Crystal, Theory, Remark, Gibbs energy of reaction at 300 °C and 1 bar [kJ/mol], Gibbs energy of reaction at 400 °C and 1 bar [kJ/mol]
oxidative addition reaction RhCl(PF3) + HCl → RhHCl2(PF3) in the gas phase, ωB97M-V//ωB97X-D3(BJ), this method missed its lab check on transition metals' reaction enthalpies, -19.3, -4.2